{"compound": "β-KrF2", "space_group": "P42/mnm", "method": "HSE", "computed electronic band gap [eV]": 4.77}
{"compound": "C₃Mo₂O₃Sc₄", "space_group": "P3̄m1", "method": "r²SCAN", "computed electronic band gap [eV]": 0.00}
{"compound": "Zn2InSbN4", "space_group": "I-4", "method": "r²SCAN", "computed electronic band gap [eV]": 0.39}
{"compound": "Cs2MnTe2", "space_group": "Ibam", "method": "HSE", "computed electronic band gap [eV]": 3.16}
{"compound": "O₆Se₂Si", "space_group": "P6₃mc", "method": "r²SCAN", "computed electronic band gap [eV]": 4.46}
{"compound": "NiO₃Pd₂", "space_group": "Pnma", "method": "r²SCAN+U", "computed electronic band gap [eV]": 1.30}
{"compound": "HTlV", "space_group": "P4/nmm", "method": "r²SCAN", "computed electronic band gap [eV]": 0.00}
{"compound": "Sc2Hf2Fe5Co3", "space_group": "P-6m2", "method": "r²SCAN", "computed electronic band gap [eV]": 0.00}
{"compound": "Ba4Mn2TaSbO11F", "space_group": "I41md", "method": "r²SCAN", "computed electronic band gap [eV]": 0.63}
{"compound": "CoMn₂S₃", "space_group": "Pmmn", "method": "r²SCAN+rVV10", "computed electronic band gap [eV]": 0.00}
{"compound": "Bi₃HfPbPt₄Y₃", "space_group": "I222", "method": "r²SCAN", "computed electronic band gap [eV]": 0.00}
{"compound": "CoCrP₃PdSr", "space_group": "Pnnm", "method": "r²SCAN", "computed electronic band gap [eV]": 0.00}